Simulation summary

According to HSE, Pt on Ge's site in rutile GeO2 (space group P42/mnm) (with the pure elements as reservoirs) (remark: a hybrid suits this metal reservoir poorly; not checked against measurements) has a formation energy with Fermi level in mid gap of 3.65 eV, a most stable charge with Fermi level in mid gap of 0.00 e, a formation energy with Fermi level at valence band top (charge +1) of 3.16 eV and a formation energy with Fermi level at valence band top (charge 0) of 3.65 eV.
According to optB88-vdW//rev-vdW-DF2, the reaction CH2CHCH* → CHCHCH* + H* on Ni-terminated δ-Ni2Si(100) (axes b < a < c) precovered with 15.3 Si per nm² (1.05 nm² cell) (remark: the same calculation in rev-vdW-DF2 missed its lab check on clean surfaces' barriers; the surface itself rearranges) has an activation barrier from the adsorbed reactant of 1.59 eV.
According to r2SCAN+rVV10, the band of the antisymmetric Hf-O stretch of O bonded to three Hf and Ru (the higher in wavenumber of 2 such; one mode per cell) at the reacting site after the step O-H* + RuCp2 → O-Ru(C5H5)* + CpH on hydroxylated monoclinic HfO2(-111) with terminal and bridging OH densities of 2.3 and 2.3 nm⁻² respectively (1.3 nm² cell) (remark: the product may have lower forms; less sure, as it couples to atoms that were held) has a share of the named motion in the band of 66 %.
According to r2SCAN+rVV10 on rev-vdW-DF2 geometries, an ordered monolayer of the carboxylic acid C7H6O2 (R-COOH → RCOO* + ½ H2, R = phenyl) on bare Al(111) (3.63 molecules per nm², 1 per cell) (remark: not checked against measurements) has a work function of the uncoated surface of 4.17 eV.